| crystal | symmetry | system | method | result | experiment |
|---|---|---|---|---|---|
| SnBiSbTe₄ | No. 160 | - | LDA | lowest Γ-point phonon frequency excluding acoustic modes (imaginary reported as negative) 35.48 cm⁻¹ | - |
| full-Heusler TaRu₂Al | - | - | WC | lowest Γ-point phonon frequency excluding acoustic modes (imaginary reported as negative) 173.8 cm⁻¹ | - |
| RuGe₂ | No. 64 | - | MACE-MPA-0 (machine-learned potential) | lowest Γ-point phonon frequency excluding acoustic modes (imaginary reported as negative) 26.65 cm⁻¹ | - |
| InBaH₃ | No. 221 | lattice parameters set to LiBaH₃ values | SevenNet-0 (machine-learned potential) | lowest Γ-point phonon frequency excluding acoustic modes (imaginary reported as negative) -374.2 cm⁻¹ | - |
| cubic perovskite SrTiO₃ | - | uniaxial strain ε = -1% along [110] | PBEsol | lowest Γ-point phonon frequency excluding acoustic modes (imaginary reported as negative) -92.50 cm⁻¹; mean high-frequency relative permittivity 6.371 | unstrained SrTiO3 (Pm-3m): electronic permittivity = 6.1 (from refractive index squared) |
| SnC | No. 186 | - | PET-OMat-S (machine-learned potential) | lowest Γ-point phonon frequency excluding acoustic modes (imaginary reported as negative) 78.81 cm⁻¹ | - |
| ordered W₀.₅Mo₀.₅ | No. 65 | (001) biaxial strain, ε_∥ = -3.6%, ε_⊥ = 0 | WC | lowest Γ-point phonon frequency excluding acoustic modes (imaginary reported as negative) 158.7 cm⁻¹ | - |
| ThSb₂ | No. 129 | biaxially strained by +1.5% in the (110) plane | PET-OMat-S (machine-learned potential) | lowest Γ-point phonon frequency excluding acoustic modes (imaginary reported as negative) 44.76 cm⁻¹ | - |
| strontiofluorite (SrF₂) | - | biaxially strained by +2% in the (110) plane | PBE+D3(BJ)+SOC | lowest Γ-point phonon frequency excluding acoustic modes (imaginary reported as negative) 198.5 cm⁻¹ | - |
| Ni7Si4 | P-6m2 | - | MACE-MPA-0 (machine-learned potential) | lowest Γ-point phonon frequency excluding acoustic modes (imaginary reported as negative) 63.38 cm⁻¹ | - |
| K₂Mg₂PSb | No. 156 | - | PBE | lowest Γ-point phonon frequency excluding acoustic modes (imaginary reported as negative) 21.82 cm⁻¹ | - |
| rutile SnO₂ | - | uniaxial strain ε = +2% along [001] | SevenNet-l3i5+D3(BJ) (machine-learned potential) | lowest Γ-point phonon frequency excluding acoustic modes (imaginary reported as negative) 102.4 cm⁻¹ | - |
| WZ InP | - | shear strain of +6.75% between the [112̄0] and [11̄00] directions | Vashishta (force field) | lowest Γ-point phonon frequency excluding acoustic modes (imaginary reported as negative) 67.67 cm⁻¹ | - |
| Sn₂ZrHfO₆ | No. 123 | - | MACE-MPA-0 (machine-learned potential) | lowest Γ-point phonon frequency excluding acoustic modes (imaginary reported as negative) -175.1 cm⁻¹ | - |
| Cu₂ScAlO₄ | No. 12 | - | SevenNet-l3i5 (machine-learned potential) | lowest Γ-point phonon frequency excluding acoustic modes (imaginary reported as negative) 96.47 cm⁻¹ | - |
| MoWS₂Te₂ | No. 187 | (0001) biaxial strain, ε_∥ = +1.5%, ε_⊥ = 0 | MACE-MPA-0+D3(BJ) (machine-learned potential) | lowest Γ-point phonon frequency excluding acoustic modes (imaginary reported as negative) 15.62 cm⁻¹ | - |
| GeSi3 | P-4m2 | +1% biaxial strain in the (100) plane | PBE | lowest Γ-point phonon frequency excluding acoustic modes (imaginary reported as negative) 125.3 cm⁻¹ | - |
| Ni₂PCl | No. 115 | biaxially strained by +1% in the (001) plane | PBE | lowest Γ-point phonon frequency excluding acoustic modes (imaginary reported as negative) 111.7 cm⁻¹ | - |
| AgAl₃ | No. 123 | lattice parameters set to CoAl₃ values | EAM (force field) | lowest Γ-point phonon frequency excluding acoustic modes (imaginary reported as negative) 125.1 cm⁻¹ | - |
| Ba₃BPO₃ | No. 194 | biaxially strained by -1% in the (0001) plane | PBEsol | lowest Γ-point phonon frequency excluding acoustic modes (imaginary reported as negative) 49.95 cm⁻¹; mean high-frequency relative permittivity 5.271; long-wavelength index of refraction (isotropic average) 2.296 | - |
| Se | No. 152 | - | LDA | lowest Γ-point phonon frequency excluding acoustic modes (imaginary reported as negative) 135.6 cm⁻¹ | - |
| Ga2SeS | - | sheet | CHGNet 0.3.0 (machine-learned potential) | lowest Γ-point phonon frequency excluding acoustic modes (imaginary reported as negative) 10.61 cm⁻¹ | - |
| RuPdZnPb | No. 99 | (001) biaxial strain, ε_∥ = +1.6%, ε_⊥ = 0 | PET-MAD-S 1.6 (machine-learned potential) | lowest Γ-point phonon frequency excluding acoustic modes (imaginary reported as negative) 70.17 cm⁻¹ | - |
| 2H-WSe₂ | - | pressurized to 1.5 GPa | PBE+D3(BJ) | lowest Γ-point phonon frequency excluding acoustic modes (imaginary reported as negative) 30.57 cm⁻¹; mean high-frequency relative permittivity 13.50 | - |